DFT results

La on Si's site in Si2CN4 (Aea2) was studied in r²SCAN (remark: this charge state isn't settled), where its Bader charge on La for defect charge state q = +3 equals 2.12 e, its Bader charge on La for defect charge state q = -1 equals 2.08 e and its Bader charge on La for defect charge state q = -3 equals 2.00 e.
A top La atom (originally bonded to 9 F) carrying 2 OH (the surface has 2 F fewer) on (0001) surface of LaF3 (surface unit cell of 1.33 nm²) was studied in r2SCAN+rVV10, where its Bader partial charge on the lanthanum atom equals 2.37 e, its summed ligand Bader charge equals -1.49 e, its Δz of the La atom (positive outward) equals 0.02 Å, its shortest La–surface bond length equals 2.42 Å and its CN of La to the surface (remaining bonds, excluding ligands) equals 7.